{"formula": "hydroxylated h-La₂O₃(0001) with 10.0 OH nm⁻²", "case": "C atom (in C2H5Al; bonded to 2 H, C and Al) of the adsorbed product of the step O-H* + O-AlEt2* → (O)2AlEt* + C2H6 (earlier: AlEt3 monomer binds at O-H and loses Et as C2H6), coverage 0.83 per nm²", "xc": "HSE06 ΔSCF on r2SCAN+rVV10 geometries", "remark": "its lab check passed, but had no case like this; one of several forms of this termination; the surface is metastable, as it has a lower form; the product may have lower forms; a little less sure, as it converged slowly", "C 1s core ionization energy (relative to the vacuum level of the surface with no adsorbate, calibrated using one experimental peak) [eV]": 287.33}
{"formula": "bare monoclinic ZrO2(-111)", "case": "C atom (bonded to N and 3 C; one of 2 alike) of intact adsorbed SiH2(NHtBu)2, coverage 0.75 per nm²", "xc": "HSE06 ΔSCF on r2SCAN+rVV10 geometries", "remark": "its lab check passed, but had no case like this", "C 1s core ionization energy (relative to the vacuum level of the surface with no adsorbate, calibrated using one experimental peak) [eV]": 291.13}
{"formula": "clean (100) surface of silicon with p(2×2) ordering of buckled dimers", "case": "C atom (in C8H21N2Si; bonded to 3 H and C; one of 6 alike) of reacted SiH2(NHtBu)2 (split into C8H21N2Si (on Si) and H (on Si)), coverage 0.42 per nm²", "xc": "HSE06 ΔSCF on r2SCAN+rVV10 geometries", "remark": "its lab check passed, but had no case like this; other products may be lower", "C 1s core ionization energy (relative to the vacuum level of the surface with no adsorbate, calibrated using one experimental peak) [eV]": 289.99}
{"formula": "clean (010) surface of β-Ga₂O₃", "case": "C atom (in CHO2; bonded to H and 2 O) of reacted HCOOH (split into CHO2 (on Ga) and H (on O)), coverage 0.73 per nm²", "xc": "HSE06 ΔSCF on r2SCAN+rVV10 geometries", "remark": "its lab check passed, but had no case like this; the surface is metastable, as it has a lower form; other products may be lower; less sure, as electrons probably drifted into a level that the hole pulls down", "C 1s core ionization energy (relative to the vacuum level of the surface with no adsorbate, calibrated using one experimental peak) [eV]": 295.49}
{"formula": "hydroxylated rutile SnO2(110), with 4.7 terminal OH and 4.7 bridging OH per nm²", "case": "C atom (in C2H5O; bonded to 2 H, O and C) of the adsorbed product of the step OH* + EtOH → OEt* + H2O, coverage 0.78 per nm²", "xc": "r2SCAN ΔSCF on r2SCAN+rVV10 geometries", "remark": "its lab check passed, but had no case like this; the product may have lower forms", "C 1s core ionization energy (relative to the vacuum level of the surface with no adsorbate, calibrated using one experimental peak) [eV]": 291.00}
{"formula": "clean (-111)-oriented monoclinic HfO₂ surface", "case": "C atom (bonded to H, 2 C and Pt; one of 4 alike) of intact adsorbed Pt(MeCp)Me3, coverage 0.76 per nm²", "xc": "PBEsol ΔSCF on r2SCAN+rVV10 geometries", "remark": "its lab check passed, but had no case like this", "C 1s core ionization energy (relative to the vacuum level of the surface with no adsorbate, calibrated using one experimental peak) [eV]": 290.16}
{"formula": "bare (10-10) face of GaN", "case": "C atom (in C5HF6O2; bonded to H and 2 C) of reacted hexafluoroacetylacetone (enol) (split into C5HF6O2 (on Ga and N) and H (on N)), coverage 1.01 per nm²", "xc": "HSE06 ΔSCF on r2SCAN+rVV10 geometries", "remark": "its lab check passed, but had no case like this; other products may be lower", "C 1s core ionization energy (relative to the vacuum level of the surface with no adsorbate, calibrated using one experimental peak) [eV]": 289.41}
{"formula": "Si₃N₄(0001) (β phase, NH₂: 6.0 nm⁻², NH: 6.0 nm⁻²)", "case": "C atom (in a molecule with no bond to the surface; bonded to 3 H and Hf) of intact adsorbed Hf(MeCp)2Me(OMe), coverage 0.67 per nm²", "xc": "HSE06 ΔSCF on r2SCAN+rVV10 geometries", "remark": "its lab check passed, but had no case like this", "C 1s core ionization energy (relative to the vacuum level of the surface with no adsorbate, calibrated using one experimental peak) [eV]": 287.29}